[r2SCAN] Al2Cu (I4/mcm, tetragonal), C_i defect, ground-state configuration, C adjacent to 4 Al (remark: rough, from a coarse k-mesh): defect relaxation volume = 7.6 Å^3